Simulation summary

Formula	Space group	System	Functional	Result
4H-CSi	P6$_{3}$mc, #186	vacancy on the carbon sublattice next to a fluorine atom occupying a carbon lattice site, 4H polytype, charge +2, C1 symmetry, atom: the defect's F, with 2 Si as neighbours	r²SCAN	Einstein wavenumber ν̃_E in the stiffest direction with the remaining atoms held fixed 310 cm⁻¹; single-atom vibrational frequency along the axis of intermediate stiffness with all other atoms frozen 272 cm⁻¹; ν̃_E (softest axis, all other atoms fixed) 244 cm⁻¹; highest single-atom vibrational wavenumber in a 96-site cell with one k-point and all other atoms frozen 305 cm⁻¹
wurtzite AlN	-	nitrogen self-interstitial next to a nitrogen self-interstitial, charge -2, Cs symmetry, atom: the defect's N with the longer distance to its nearest N, with 1 N and 4 Al as neighbours	r²SCAN	Einstein wavenumber ν̃_E in the stiffest direction with the remaining atoms held fixed 839 cm⁻¹; single-atom vibrational frequency along the axis of intermediate stiffness with all other atoms frozen 653 cm⁻¹; ν̃_E (softest axis, all other atoms fixed) 325 cm⁻¹